DFT results

Formula & Symmetry & System & Method & Remark & Result & experiment \\
\hline
a free-standing (110) film of 6 cation layers cut from rutile (P42/mnm) TiO2 & - & bare & HSE06 on r²SCAN+rVV10 geometries & not checked against measurements; these methods wrongly put other TiO2 phases below rutile & energy relative to the bulk rutile (P42/mnm) phase 101.6 meV per cation & - \\
α-cristobalite SiO2(101) with 4.9 single silanols per nm² & - & band of the Hf-Cl stretch of Cl bonded to Hf (the higher in wavenumber of 2 such; one mode per cell) at the reacting site after the step O-HfCl3* + N2H4 → O-HfCl2(NHNH2)* + HCl (earlier: HfCl4 binds at O-H and loses Cl as HCl), 1.6 nm² cell & r²SCAN+rVV10 & such values missed their lab check in r2SCAN+rVV10; the product may have lower forms; less sure, as it couples to atoms that were held & harmonic wavenumber 361 cm-1 & - \\
gas-phase abstraction Ru(C2H5)Cp(CO)2 + H → Ru(C2H4)Cp(CO)2 + H2 & - & - & transition-state theory with Eckart tunneling on PW6B95-D3(BJ)//ωB97X-D3(BJ) & not checked against measurements & log10 of the rate constant in cm³ molecule⁻¹ s⁻¹ (100 °C, high-pressure limit) -12.4; log10 of the rate constant in cm³ molecule⁻¹ s⁻¹ (200 °C, high-pressure limit) -12.1; log10 of the rate constant in cm³ molecule⁻¹ s⁻¹ (300 °C, high-pressure limit) -11.8; log10 of the rate constant in cm³ molecule⁻¹ s⁻¹ (400 °C, high-pressure limit) -11.6 & - \\
Al & Fm$\bar{3}$m & substitutional Ga on the Al site at the 1/2⟨110⟩ edge dislocation, b = 1/2⟨110⟩, line direction ⟨112⟩, slip plane (111), defect spacing of 9.8 Å along the line & DFT-PBEsol & the same calculation in r2SCAN missed its lab check & binding energy to the dislocation (positive if they attract) 0.09 eV & - \\
Y-doped m-Hf$_{0.5}$Zr$_{0.5}$O$_2$ (P21/c), 6.25 cat% Y, with 1.56% compensating O vacancies & - & epitaxial constraint: polar phase (111), biaxial strain +3%, orientation of lowest energy for this phase, 1 SQS, Hf$_{15}$Zr$_{15}$Y$_2$O$_{63}$ & r²SCAN+rVV10 & - & mean Born effective charge of Y 3.92 e; mean Born effective charge of Hf 5.15 e; mean Born effective charge of Zr 5.23 e; mean Born effective charge of O -2.60 e & - \\
second transition state of Y-O bond breaking during aqueous etching of Y$_2$O$_3$ with HF (modeled by the YCl$_2$(H$_2$O)-OY(OH)$_2$(H$_2$O) cluster) & - & 3 further explicit waters, etchant at 1 mol/L, a path on which the metal first binds the new group; at this point: 2 H transfers & ωB97M-V/SMD//B3LYP-D4 & - & Y-O Wiberg bond order (bond to the leaving group) 0.24; intrinsic atomic orbital charge on the central Y 1.26 e; intrinsic atomic orbital charge on the leaving O -0.68 e & - \\
aq. reaction producing SiH$_3$(OH) + Si(OH)$_2$(OSiH$_3$)(NHSiH$_3$) from H$_2$O + Si(OH)(OSiH$_3$)$_2$(NHSiH$_3$) & - & 1 mol dm⁻³ in pure water, undissociated forms, no explicit solvent & LC-ωPBE-D3(BJ)/SMD//B3LYP-D4 & checked against only a few measurements & Gibbs energy of reaction at 25 °C 7.7 kJ/mol & - \\
Si$_2$N$_2$O & Cmc2$_1$ & Al atom occupying a Si lattice site (Al$_{Si}$), charge +1, spin 1, about C1 symmetry, nucleus: N with 2 Si at 1.69 to 1.71 Å and 1 Al at 1.79 Å, 2.9 Å from the atom with the most spin & PBEsol on HSE06 geometries & - & isotropic ¹⁴N hyperfine coupling a 2.42 MHz; axial ¹⁴N hyperfine coupling b (A∥ = a + 2b) 2.24 MHz; quadrupole coupling eQVzz/h of ¹⁴N -0.89 MHz; net spin on the atom (in its Voronoi cell) 0.101 electrons & - \\
otherwise H-terminated Si(001)-(2×1) & - & reaction Ge2H6(g) → GeH3* + GeH3* (dissociative adsorption; GeH3 goes to the Si atom and GeH3 to the C atom) at the two atoms of one dimer (bare Si and bare C), A = 2.36 nm² per surface cell & r²SCAN+rVV10 & other bonds change too; the product isn't quite the equation's & zero-point correction to the reaction energy (from the separated reactants to the product) 0.00 eV & - \\
amorphous InGaZnO$_4$ generated with a cooling rate of 270 K/ps & - & O atom (bonded to 3 Ga; 3.17 Å from the defect) at an O vacancy (charge +2; the missing O was bonded to 2 In and 1 Ga; nearest metals Ga at 1.9 Å, In at 2.4 Å, In at 2.6 Å, Ga at 3.5 Å and Ga at 3.5 Å) & HSE06 on r²SCAN geometries & such values missed their lab check; a learned potential made the glass & quadrupole coupling C_Q of ¹⁷O 7.13 MHz & - \\
amorphous In-Ga-Zn-O (In:Ga:Zn = 1:3:6) & - & O atom (neighbours Ga at 1.90 Å (which has 5 O), Zn at 1.91 Å (4 O), Zn at 2.01 Å (5 O), Zn at 2.22 Å (4 O)), sample 4, generated by quenching, no defect introduced, smeared by 1 eV, energy axis anchored to the peak position measured for ZnO & r²SCAN with a full core hole & not checked against measurements; a learned potential made the glass & peak cross-section of the O K-edge absorption (1st of 3 peaks) 1.18 Mb; peak cross-section of the O K-edge absorption (2nd of 3 peaks) 0.66 Mb; peak cross-section of the O K-edge absorption (3rd of 3 peaks) 0.73 Mb & - \\
wurtzite AlN & P6$_3$mc & Ga atom occupying an Al lattice site (Ga$_{Al}$), electrically neutral & r²SCAN + T-matrix & not checked against measurements & resonant phonon-scattering frequency 5.5 THz & - \\
the gas-phase reaction Pt(CH2CHCH2)2 → PtH(CH2CHCH2) + CH2CCH2 & - & - & r²SCAN-D4//PBE0-D3(BJ) & not checked against measurements & reaction enthalpy at 298 K 267.8 kJ/mol & - \\
gas-phase dissociative attachment (e + GaBr$_3$(CO) → CO + GaBr$_3$⁻) & - & - & PBE0-D3(BJ)//ωB97X-D3(BJ) & not checked against measurements & thermochemical threshold energy at 0 K -1.75 eV & - \\
pristine tungsten (110) substrate & - & B atom (in BH2; bonded to 2 H, and to 4 W of the surface) of reacted B2H6 (split into BH3 (on W), BH2 (on W) and H (on W)), surface concentration Γ = 0.88 nm⁻² & r²SCAN ΔSCF on r²SCAN+rVV10 geometries & its lab check passed, but had no case like this; other products may be lower & core-level B 1s binding energy (from the Fermi level, calibrated to one measured line) 188.20 eV & - \\
Si(OEt)4 adsorbed on Ir(111), with a quarter layer of O in fcc hollows (2×2) & - & coverage 0.98 per nm², intact & r²SCAN+rVV10 & not checked against measurements; at best metastable, as a reacted form is lower in r2SCAN+rVV10 & adsorption energy (negative if bound) -1.52 eV & - \\
amorphous In-Ga-Zn-O (In:Ga:Zn = 10:1:1) & - & In atom (bonded to 6 O; 3.85 Å from the defect) at interstitial H (charge -1; as a hydroxyl; nearest metals In at 2.6 Å, In at 2.6 Å, In at 2.6 Å, In at 2.7 Å and In at 3.4 Å) & DFT-r2SCAN & not checked against measurements; a learned potential made the glass; it may ionize in a larger cell; metals trap two of the electrons, and in HSE06 such forms are almost never as stable as charge +1; without the cell's charged background, about 0.2 eV higher per unit of positive charge; with the core hole its sign may differ & initial-state In 1s binding-energy shift (relative to its element's mean in the defect-free film) -0.40 eV; initial-state In 1s binding-energy shift (relative to the same atom without the defect) -0.07 eV & - \\
amorphous In-Ga-Zn-O (In:Ga:Zn = 1:4:1) & - & Ga atom (neighbours O at 1.91, 1.91, 1.94, 1.98 and 2.00 Å; nearest metal Ga at 2.91 Å; 4.72 Å from the defect) at an O vacancy (charge +1; the missing O was bonded to 3 Ga; nearest metals Ga at 1.8 Å, Ga at 2.0 Å, Ga at 2.2 Å, Ga at 3.1 Å and Zn at 3.1 Å) & LAK on r²SCAN geometries & not checked against measurements; a learned potential made the glass; it may ionize in a larger cell; the isotropic part lacks core polarization; this form is never the stable one in HSE06 & isotropic ⁶⁹Ga hyperfine coupling 164 MHz; principal ⁶⁹Ga hyperfine value (smallest in size) 160 MHz; principal ⁶⁹Ga hyperfine value (middle in size) 161 MHz; principal ⁶⁹Ga hyperfine value (largest in size) 172 MHz & - \\
the gas-phase ion-pair formation e⁻ + SbCl2(OMe) → SbCl(OMe)⁺ + Cl⁻ + e⁻ & - & - & ωB97M-V//ωB97X-D3(BJ) & not checked against measurements & thermochemical threshold energy at 0 K 7.59 eV & - \\
gas-phase dissociative ionization e⁻ + SiCl(OEt) → Si(OEt)⁺ + Cl + 2 e⁻ & - & - & PBE0-D3(BJ)//ωB97X-D3(BJ) & not checked against measurements & thermochemical threshold energy at 0 K 10.83 eV & - \\
Ta & Im-3m & free-standing 1.17 nm thick (110) film, 5 atomic layers, with 6.5 O atoms/nm² adsorbed in an ordered layer on the top face, 300 K, current along [001] & DFT-r2SCAN & not checked against measurements & ballistic conductance per width (Fermi level shifted by -0.2 eV) 20.7 G₀/nm; ballistic conductance per width (Fermi level shifted by -0.1 eV) 20.4 G₀/nm; ballistic conductance per width (Fermi level shifted by +0.1 eV) 19.3 G₀/nm; ballistic conductance per width (Fermi level shifted by +0.2 eV) 19.0 G₀/nm & - \\
BHCl* dissociation to BCl* + H* at the (0001) surface of cobalt & - & - & RPBE//rev-vdW-DF2 & not checked against measurements & reaction energy (each species adsorbed separately) -0.23 eV & - \\
hydroxylated α-Al$_2$O$_3$(0001) surface with 15.3 bridging OH groups per nm² & - & surface O atom (bonded to 2 H and 2 Al; donating an H bond to Cl, donating 2 H bonds to O; level with the adsorbate-free surface's top heavy atom) beside reacted HCl (split into Cl (with no bond to the surface) and H (on O)), surface concentration Γ = 0.73 nm⁻² & r²SCAN on r²SCAN+rVV10 geometries & other products may be lower & Bader charge of O (ground state) -1.48 e; Bader charge of O (with the core hole, counting its charge) -0.94 e & - \\
Ga$_2$O$_3$ in the amorphous phase & - & Ga atom (bonded to 5 O; to 4 O without the defect; 3.36 Å from the defect) at an O vacancy (charge +2; the missing O was bonded to 3 Ga; nearest metals Ga at 2.0 Å, Ga at 2.1 Å, Ga at 2.7 Å, Ga at 3.0 Å and Ga at 3.0 Å) & DFT-r2SCAN & not checked against measurements; a learned potential made the glass; without the cell's charged background, about 0.2 eV higher per unit of positive charge; with the core hole its sign may differ & initial-state Ga 1s binding-energy shift (relative to its element's mean in the defect-free film) -0.27 eV; initial-state Ga 1s binding-energy shift (relative to the same atom without the defect) 0.06 eV & - \\
the reaction CHCC* → CCC* + H* on Si-terminated NbSi2(10-12) & - & - & r²SCAN+rVV10//rev-vdW-DF2 & the same calculation in rev-vdW-DF2 missed its lab check; the surface itself rearranges & activation barrier from the adsorbed reactant 1.25 eV & - \\
a free-standing (101) film of 8 cation layers cut from polar orthorhombic (Pca21) ZrO2 & - & polar axis c, 1×2 cell, with 1 × (OH⁻ added on the positive face and H⁺ added on the negative face) per 74 Å² cell & one-shot HSE06 on r²SCAN+rVV10 orbitals and geometries & not checked against measurements; includes the effect of the field from its faces' net charge & excess energy per surface area (mean of both faces, relative to the crystal and free H2O at 0 K) 1.406 J/m²; energy relative to the bulk monoclinic (P21/c) phase and free H2O at 0 K 469.3 meV per cation; energy change from the bare film (per pair of charges put on the faces, taking up H2O, negative if favorable) -3.460 eV & - \\
cubic BAs & F$\bar{4}$3m & - & DFT-r2SCAN & - & lattice constant a 4.787 Å & a = 4.777 Å (cubic, 298 K) \\
Si(100)-(2×1), with one H on each dimer atom versus amorphous SiO2 with 4.1 OH per nm² & - & initial uptake of tricarbonyl(trimethylenemethane)ruthenium after the inhibitor trimethoxy(propyl)silane (100 Pa; a full layer wherever it stays), precursor at 10 Pa & transition-state theory on ωB97M-V//r²SCAN+rVV10 (no better than guessing on published processes) & r2SCAN+rVV10 missed its lab check on sticking probabilities; first steps on ideal surfaces, not a film's selectivity; one patch of a glass that a learned potential made; the reference surface relaxed to a lower form; the slab has a lower form; this approach missed its lab check on selectivity; uptake on H-terminated Si is rough & log10 of the uptake rate on H-terminated Si over that on SiO2 (150 °C) -10.5; log10 of the uptake rate on H-terminated Si over that on SiO2 (250 °C) -7.1 & - \\
Ru$_2$Si & Pnma & randomly distributed Si vacancies, concentration 19% on the silicon sublattice, 6.2 per 100 sites overall, frozen ions, orientationally averaged & PBEsol + Kubo-Greenwood & not checked against measurements; many defects may have changed form on relaxing; a cell changed shape, which a film might not allow; not fully relaxed & residual resistivity 124 μΩ cm; residual resistivity per defect concentration 20 μΩ cm per % of sites & - \\
(Zn, Zr)-codoped w-GaN with Zn on 16.7% and Zr on 16.7% of cation sites & - & (0001) film, ε$_{xx}$ = ε$_{yy}$ = -2%, single SQS cell (Ga$_{32}$Zn$_8$Zr$_8$N$_{48}$), single ferroelectric domain & DFT-PBEsol & not checked against measurements & elastic constant C11 294 GPa; elastic constant C12 148 GPa; elastic constant C13 119 GPa; elastic constant C33 294 GPa; elastic constant C44 64 GPa & - \\
NiCl$_2$/SiH$_4$ thermal ALD of NiSi$_2$ (NiCl$_2$ dosed first) on Si-terminated NiSi$_2$(111) & - & doses: 10 Pa for 2 s then 100 Pa for 10 s, with 5 s purges & a mean-field microkinetic model on optB88-vdW//rev-vdW-DF2 (worse than guessing on published processes) & this model missed its lab check; growth from the precursor alone may be false; some by-products' volatility is assumed; saturation is unsure, as dense layers rebuild the surface; no growth of NiSi2; that may be false, as this functional puts deposition too far uphill & net Ni growth per cycle (100 °C) 0.00 atoms/nm²; net Si growth per cycle (100 °C) 0.00 atoms/nm²; net Ni growth per cycle (200 °C) 0.15 atoms/nm²; net Si growth per cycle (200 °C) 0.058 atoms/nm² & - \\
bare Ru(0001) versus amorphous SiO2 with 4.1 OH per nm² & - & initial uptake of bis(acetylacetonato)dicarbonylruthenium with no inhibitor, precursor at 10 Pa & transition-state theory on r²SCAN+rVV10 (no better than guessing on published processes) & this method missed its lab check on sticking probabilities; first steps on ideal surfaces, not a film's selectivity; one patch of a glass that a learned potential made; the slab has a lower form; this approach missed its lab check on selectivity; uptake on Ru(0001) may be too high; uptake on SiO2 is rough & log10 of the uptake rate on Ru(0001) over that on SiO2 (250 °C) 11.9; log10 of the uptake rate on Ru(0001) over that on SiO2 (350 °C) 10.4 & - \\